compound	symmetry	case	method	remark	result
Os	P6_3/mmc	stretched along [10-10], otherwise unconstrained	PBEsol	-	true stress at 1% tensile strain 6.66 GPa; true stress at 2.5% tensile strain 15.7 GPa; true stress at 5% tensile strain 28.5 GPa; true stress at 7.5% tensile strain 38.6 GPa; true stress at 10% tensile strain 46.2 GPa; true stress at 12.5% tensile strain 51.2 GPa
pristine InP(110)	-	C atom (bonded to H and 2 O) of intact adsorbed HCOOH, adsorbed at an areal density of 0.68/nm²	HSE06 ΔSCF on r²SCAN+rVV10 geometries	its lab check passed, but had no case like this; less sure, as electrons probably drifted into a level that the hole pulls down	EB(C 1s) (adsorbate-free surface E_vac = 0, calibrated to one experimental line) 293.98 eV
VAl3	I4/mmm	D0₂₂, (001)[010] shear, other stress components relaxed	r2SCAN	past the first instability in r2SCAN	E_strain at shear strain γ = 24.5% 252.9 meV per atom; E_strain at shear strain γ = 26.8% 288.6 meV per atom; E_strain at shear strain γ = 28% 307.7 meV per atom; E_strain at shear strain γ = 29.8% 332.1 meV per atom
tetragonal GeO2	-	complex formed by a N-for-O substitution and a Si-for-Ge substitution, charge 0, spin 1/2, about C2v symmetry, nucleus: N with 1 Si at 1.89 Å and 2 Ge at 1.93 Å, part of the defect and with the most spin	HSE06	-	¹⁴N HFC principal value Aii (lowest in magnitude) -7.73 MHz; ¹⁴N A-tensor eigenvalue of intermediate magnitude -8.84 MHz; largest-magnitude principal value of the ¹⁴N hyperfine tensor 118 MHz; core-polarization contribution to the ¹⁴N isotropic hyperfine coupling constant -43.0 MHz
Si–N bond-breaking reaction of the SiCN model cluster Si(CH2SiH3)(OH)2-NHSiH3 with HO2⁻ (O–O bond retained) in water	-	associative pathway, 3 additional explicit waters, etchant concentration 1 mol/L	LC-ωPBE-D3(BJ)/SMD//B3LYP-D4	this method missed its lab check; ωB97M-V's Si-N barriers are far below those from measured etch rates	free energy of activation ΔG_act (25 °C, max. rise from reactants or any prior minimum) 60.3 kJ mol⁻¹; log10 of the per-bond transition state theory rate in s⁻¹ at 25 °C in 1 M etchant 2.2
sapphire (Al2O3)	-	Ca-for-Al substitution, charge 0, spin 1/2, about C1 symmetry, nucleus: Al with 6 O at 1.85 to 1.97 Å, 2.85 Å from the atom with the most spin	HSE06	the isotropic part lacks core polarization	principal ²⁷Al hyperfine coupling of smallest magnitude -9.37 MHz; principal ²⁷Al hyperfine coupling of second-largest magnitude -11.2 MHz; principal ²⁷Al hyperfine coupling of largest magnitude -11.9 MHz
the reactant complex of the gas-phase oxidative addition PtCl2(CO) + PH3 → PtH(PH2)Cl2(CO)	-	singlet	PBE0-D3(BJ)//ωB97X-D3(BJ)	not checked against measurements	ΔH_298 with respect to the isolated reactants -201.7 kJ mol⁻¹
niobium interstitial in amorphous Zr41Si11N48	-	largest interstitial voids as initial sites, relaxed, arithmetic mean over sites	PBEsol on r²SCAN geometries	not checked against measurements; a learned potential made the glass; an estimate, as the glass settled further at some sites; the glass settled further at some sites	incorporation energy with respect to bulk Nb -0.10 eV
In-Ga-Zn oxide (amorphous, 4:2:3 metal atomic ratio)	-	H atom (neighbours Zn at 1.58 Å (which has 3 O), Ga at 1.79 Å (4 O); nearest O at 2.39 and 2.56 Å) at an O vacancy with one H 3.1 Å away (charge 0; as H on metal; the missing O was bonded to 1 In, 1 Ga and 2 Zn; the metals nearest to the vacant site are Zn at 1.9 Å, In at 2.2 Å, In at 2.4 Å, Ga at 2.7 Å and Ga at 3.4 Å)	HSE06 on r²SCAN geometries	not checked against measurements; a learned potential made the glass; it may ionize in a larger cell; this form is never the stable one in HSE06	isotropic ¹H HFCC 17.2 MHz; smallest-magnitude principal value of the ¹H hyperfine tensor 15.7 MHz; ¹H hyperfine coupling tensor principal component (intermediate in magnitude) 15.9 MHz; principal hyperfine parameter Aii of ¹H (largest in magnitude) 20.0 MHz
wurtzite ZnO	P63mc	Ir on Zn's site, in its lowest form at each charge	HSE06	not checked against measurements	lowest of the three principal elastic dipole components, charge +1, Fermi level pinned to the VBM (positive = lattice dilation) 4.2 eV; P2 (principal elastic dipole components ordered P1 ≤ P2 ≤ P3, positive = expansive), q = +1, EF = E_VBM 8.8 eV; maximum principal elastic dipole, charge +1, EF − E_VBM = 0 (positive for expansion) 12.4 eV
rhombohedral LaAlO3	R-3c	Au on La's site	r²SCAN with HSE06 band edges + a polaron self-interaction correction	spin-orbit coupling matters here, and is left out; less sure for a partly filled d or f shell; r2SCAN misplaces the host's 4f levels; a lower state may be missing; the host's gap may be too narrow	trap level Et − Ev (+/0) 0.94 eV; trap depth Ec − Et (+/0) 4.38 eV
vacant C site near the interface of SiO2 on 4H-SiC(1-100)	-	depth 0.2 Å on the 4H-SiC side of interface 1, 1O+3Si coordination	HSE06	one site in one model; one charge is only metastable; the defect moves or rebonds away from this site; its rebonding leaves an atom further out short of a bond; this method missed its lab check; includes rebonding	vertical -1 → 0 trap level referenced to the VBM of 4H-SiC 2.86 eV; E(q = 0, geometry of q = -1) − E(q = 0, relaxed geometry) 0.95 eV; configuration-coordinate difference ΔQ between the 0 and -1 charge states 2.5 amu^½ Å
RuOF4 adsorbed on Ru(0001) already carrying 11.8 F adatoms per square nanometre	-	A = 1.02 nm²	rev-vdW-DF2	this method missed its lab check on clean surfaces; it binds differently on the clean surface	ΔΔE_ads vs. clean surface (positive = weaker binding) 4.36 eV
interstitial H in a non-crystalline In-Ga-Mg mixed oxide (In:Ga:Mg = 1:1:1 by moles of metal)	-	-	HSE06	a learned potential made the glass; not checked against measurements; some of its traps are shallow in r2SCAN, and may ionise in a larger cell	site-to-site standard deviation of the energy difference between the OH configuration with two adjacent trapped electrons and the hydride configuration (q = -1) 0.40 eV
polar o-phase (Pca21) Hf0.5Zr0.5O2 (111) layer between two grounded Ir (111) contacts	-	6 cation planes thick, ordered alloy, fcc Ir strained to fit the film, abrupt single-domain model, polarization counted from cubic fluorite, with 1/2 N added for each outermost cation at its top interface, polarized toward the top interface	RPBE on r²SCAN+rVV10 geometries	not checked against measurements	change in electron barrier height at the top interface relative to the stoichiometric interface 0.02 eV
gallium zinc oxide (amorphous, 1 Ga per 5 Zn)	-	Zn atom (with a share of the trapped electrons; neighbours O at 1.96, 1.99 and 2.08 Å; nearest metal Zn at 2.48 Å; 1.87 Å from the defect) at an O vacancy (charge 0; the missing O was bonded to 4 Zn; nearest metals Zn at 1.5 Å, Zn at 1.5 Å, Zn at 1.9 Å, Zn at 2.4 Å and Zn at 3.4 Å)	HSE06 on r²SCAN geometries	such values missed their lab check; a learned potential made the glass	⁶⁷Zn NMR quadrupolar coupling parameter C_Q 18.6 MHz; quadrupolar asymmetry 0.35